DFT results

Q: What does HSE06 hybrid DFT give for Al on Si's site next to B on Si's site in diamond cubic Si (Fd-3m) (charge -1, spin 1/2, about C3v symmetry, nucleus: Si with 4 Si at 2.36 to 2.37 Å, 6.11 Å from the atom with the most spin, mean of 3 alike) (remark: probably depends on the cell's size)?
A: The net spin on the atom (in its Voronoi cell) is 0.017 electrons, the net s spin on the atom (in its PAW sphere) is 0.001 electrons and the net p spin on the atom (in its PAW sphere) is 0.008 electrons.